- Y2FeGa8 (P4/mmm): DFT-r2SCAN bulk modulus 78 GPa
- Ba3Sr2Sb3 (P63/mcm): r²SCAN+rVV10 bulk modulus 30 GPa
- BaSrMgAsP (Cmc21): r²SCAN+rVV10 bulk modulus 41 GPa
- Tl5Hg2I4Br5 (I4/mcm): r²SCAN+rVV10 bulk modulus 21 GPa
- MgPt6Ga (P4/mmm): DFT-r2SCAN bulk modulus 223 GPa
- Hf2ZrNi4Bi2Sb2 (I-42m): DFT-r2SCAN bulk modulus 113 GPa
- LuCuS2 (Pnma): DFT-r2SCAN bulk modulus 80 GPa
- ScCo3GeC (P6/mmm): DFT-r2SCAN bulk modulus 211 GPa